## Au3ZnGa [P21/m]
r2SCAN meta-GGA results
permittivity at 633 nm (ε1): -23
permittivity at 633 nm (ε2): 21

## Ca2Zn12Al5 [R-3m]
r2SCAN meta-GGA results
permittivity at 633 nm (ε1): -21
permittivity at 633 nm (ε2): 42

## YCoB [P4/nmm]
r2SCAN+rVV10 results
permittivity at 633 nm (ε1): 1.5
permittivity at 633 nm (ε2): 13

## Sc4Ag [I4/mmm]
r2SCAN meta-GGA results
permittivity at 633 nm (ε1): -0.78
permittivity at 633 nm (ε2): 13